DFT-r2SCAN run on ruthenium zinc silicide (Ru₂ZnSi₂) (P4/mbm, tetragonal) finished: permittivity at 633 nm (ε1) = 0.36, permittivity at 633 nm (ε2) = 11
DFT-r2SCAN run on Sc8RuBi2 (Immm) finished: electrons per atom (filled shells, Sc 3d) = 1.9, band centre from the Fermi level (filled shells, Sc 3d) = -1.49 eV, electrons per atom (filled shells, Ru 4d) = 7.5, band centre from the Fermi level (filled shells, Ru 4d) = -2.63 eV, electrons per atom (filled shells, Bi 6s) = 1.7, band centre from the Fermi level (filled shells, Bi 6s) = -11.85 eV
DFT-r2SCAN run on intermetallic TaIrAl (I4mm, tetragonal) finished: colour CIELAB (L*) = 75, colour CIELAB (a*) = 2, colour CIELAB (b*) = 2, colour CIELAB (C*) = 3
DFT-HSE06 run on Cs3Sc2PaSe6 (C2/m) finished: calculated band gap = 0.0 eV
DFT-r2SCAN run on lanthanum iron boride (LaFe₂B₆) (Immm, orthorhombic) finished: magnetic moment = 0.0 μB per atom
DFT-r2SCAN run on intermetallic Cu₃Ag (Pmma, orthorhombic) finished: bulk modulus = 142 GPa
r²SCAN+rVV10 run on BaBi2 (P21/m) finished: colour CIELAB (L*) = 76, colour CIELAB (a*) = 0.00, colour CIELAB (b*) = -1, colour CIELAB (C*) = 1
r²SCAN+rVV10 run on C₉H₈N₂O₆ (P-1, triclinic) finished: formation energy = -0.4 eV per atom